Within MS2, HfSi4Ti2Zr (space group Pmm2, orthorhombic) is found to have a mean density of states in a window of roughly ±0.2 eV centred on EF of 0.429 states/eV per atom.
AuBiH4 (space group Cmmm, orthorhombic) was studied in LDA (VWN), where its mean density of states in a window of roughly ±0.2 eV centred on EF equals 0.241 states/eV per atom.
CuSbTi (space group P63/mmc, hexagonal) was studied in DFT (PBEsol), where its mean density of states in a window of roughly ±0.2 eV centred on EF equals 1.123 states/eV per atom.
Within DFT (PBE), MnP-type CrP (-1.5% (100) biaxial strain) is found to have a mean density of states in a window of roughly ±0.2 eV centred on EF of 0.825 states/eV per atom, a strain energy of 6.417 meV per atom and an average in-plane stress (tensile positive) of -5.739 GPa.
Within DFT (PBEsol), O6PbSnSr2 (space group P4/mmm, tetragonal) (P = 5 GPa) is found to have a mean density of states in a window of roughly ±0.2 eV centred on EF of 0.158 states/eV per atom.
CuNiSeTe (space group R3m, rhombohedral) (P = 4 GPa) was studied in DFT (r2SCAN), where its mean density of states in a window of roughly ±0.2 eV centred on EF equals 0.534 states/eV per atom and its Fermi velocity averaged over the Fermi surface equals 5.699 10⁵ m/s.
B1 CNb (P = 1.5 GPa) was studied in DFT (PBEsol), where its mean density of states in a window of roughly ±0.2 eV centred on EF equals 0.358 states/eV per atom and its Fermi velocity averaged over the Fermi surface equals 8.238 10⁵ m/s.
AgBPt3 (space group P6/mmm, hexagonal) was studied in PW91, where its mean density of states in a window of roughly ±0.2 eV centred on EF equals 0.352 states/eV per atom.
LaPt5 (space group P6/mmm) (+1.6% uniaxial strain along [1-100], other dimensions held) was studied in DFT (r2SCAN) (remark: doubtful), where its mean density of states in a window of roughly ±0.2 eV centred on EF equals 0.708 states/eV per atom.
Within DFT (r2SCAN), CGe3 (space group P3m1, trigonal) (+0.8% (0001) biaxial strain) is found to have a mean density of states in a window of roughly ±0.2 eV centred on EF of 0.124 states/eV per atom, a strain energy of 1.442 meV per atom and an average in-plane stress (tensile positive) of 1.726 GPa.
FeNi2O6Sb (space group R3, rhombohedral) was studied in DFT-LDA, where its mean density of states in a window of roughly ±0.2 eV centred on EF equals 0.512 states/eV per atom, its spin polarisation in the vicinity of the Fermi level equals -87.56 % and its largest atomic spin magnetic moment equals 1.438 μB.
Within WC, CSn9 (space group Cm, monoclinic) is found to have a mean density of states in a window of roughly ±0.2 eV centred on EF of 0.146 states/eV per atom.